1. Pt₇Ag₅ (P2/m, #10), neutral Pt_Ag center (next to 8 Ag and 4 Pt), cell size N_atoms = 24: r2SCAN+SOC density of states within about 0.4 eV of the Fermi energy 0.823 states/eV per atom
2. Pt₂Si (I4/mmm, #139), Rh_Pt center, 1 of 16 replaced: r2SCAN+SOC (remark: doubtful: the cell's symmetry or starting geometry may have kept it from a lower structure) density of states within about 0.4 eV of the Fermi energy 0.379 states/eV per atom
3. Au₁₄ZnIn (P4/mmm, #123), neutral Inᵢ center, cell size N_atoms = 32: r²SCAN density of states within about 0.4 eV of the Fermi energy 0.276 states/eV per atom
4. TiMo₃Te₈ (P6̄m2, #187), neutral Tiᵢ center, cell size N_atoms = 36: HSE12s density of states within about 0.4 eV of the Fermi energy 0.137 states/eV per atom
5. BaPd4BiP2 (P4/mmm), neutral P vacancy, 32-atom cell: GGA-PBEsol density of states within about 0.4 eV of the Fermi energy 0.624 states/eV per atom
6. ScPdSi (P31m, #157), neutral Scᵢ center, cell size N_atoms = 27: HSE density of states within about 0.4 eV of the Fermi energy 0.305 states/eV per atom
7. ordered Hf₀.₅Zr₀.₅Ge (R3̄m, #166), neutral Zr_Hf center, cell size N_atoms = 28: DFT-LDA density of states within about 0.4 eV of the Fermi energy 0.281 states/eV per atom
8. Ba₂HfTaO₆ (Fm3̄m, #225), Cs_Ba center, 1 of 8 replaced: HSE density of states within about 0.4 eV of the Fermi energy 0.153 states/eV per atom
9. TaWMo₃ (I4mm, #107), Nb_W center, 1 of 5 replaced: GGA-PBEsol density of states within about 0.4 eV of the Fermi energy 0.443 states/eV per atom
10. ZrNi5Si (P4/mmm): HISS density of states within about 0.4 eV of the Fermi energy 0.219 states/eV per atom
11. MgZr₆Al (P4/mmm, #123), In_Mg center, 1 of 4 replaced: BEEF-vdW density of states within about 0.4 eV of the Fermi energy 0.951 states/eV per atom
12. MoNi₃Ga₂ (P4/mmm, #123): r²SCAN density of states within about 0.4 eV of the Fermi energy 0.661 states/eV per atom